Calculated properties

* InGa$_{2}$N$_{3}$ [P3m1, no. 156], +2.4% uniaxial strain along [1-100]: SCAN calculated smallest valence-to-conduction band gap at the same k-point 0.629 eV
* ordered PbZr$_{0.5}$Ti$_{0.5}$O$_{3}$ [Imm2, no. 44]: GW (G0W0 from PBE) calculated smallest valence-to-conduction band gap at the same k-point 4.220 eV
* GeSi$_{2}$N$_{4}$ [Pm, no. 6], -1% uniaxial strain along [001]: GFN1-xTB (tight binding) calculated smallest valence-to-conduction band gap at the same k-point 4.242 eV
* TlInBi$_{2}$F$_{8}$ [Cm, no. 8], +1% uniaxial strain along [100], other dimensions held: DFT-PBE calculated smallest valence-to-conduction band gap at the same k-point 3.615 eV
* ScInO$_{3}$ [R3c, no. 161], +1% biaxial strain in the (10-10) plane, other dimensions held: DFT-PBE calculated smallest valence-to-conduction band gap at the same k-point 2.815 eV
* ZnCdW2O8 [P2]: HSE06@PBE calculated smallest valence-to-conduction band gap at the same k-point 4.776 eV
* 2H-carborundum [P6$_{3}$mc, no. 186], started as wurtzite: DFT (LDA) calculated smallest valence-to-conduction band gap at the same k-point 3.898 eV; vs observed: SiC (cubic, F-43m): smallest direct gap = 6.0 eV (300 K)
* InAl$_{2}$As$_{3}$ [I-4m2, no. 119]: HSE06@PBE calculated smallest valence-to-conduction band gap at the same k-point 1.941 eV
* TiSiC2 [P3m1]: WC calculated smallest valence-to-conduction band gap at the same k-point 0.974 eV
* CHf$_{3}$O$_{8}$ [R3m, no. 160]: HSEsol calculated smallest valence-to-conduction band gap at the same k-point 5.092 eV
* tetragonal lead(II) titanate [P4mm, no. 99], +0.8% biaxial strain in the (001) plane: PW91 calculated smallest valence-to-conduction band gap at the same k-point 2.097 eV
* Na$_{2}$AuP [Cmcm, no. 63], +1% uniaxial strain along [001], other dimensions held: GW (G0W0 from PBE) calculated smallest valence-to-conduction band gap at the same k-point 0.589 eV